Ta3NbN4 in P-62m, (11-21) surface by r²SCAN → surface energy per unit area 2.68 J m⁻²
Li8P2Se in Immm, (110) surface by r²SCAN → surface energy per unit area 0.38 J m⁻²